With LC-ωPBE-D3(BJ)/SMD//B3LYP-D4, we obtain for Si-H bond oxidation by H2SO5 in aqueous solution (Si cluster model Si(SiH3)(OH)2-H) (extra explicit H2O: 3, etchant: 1 M and preassociated, oxidation: multistep) (remark: this method missed its lab check; the change with temperature is unreliable) a lg(k/s⁻¹) per bond from Eyring theory at 80 °C and c(preassociated etchant) = 1 mol/L of -4.6 and a lg(k/s⁻¹) per bond from Eyring theory at 130 °C and c(preassociated etchant) = 1 mol/L of -3.6.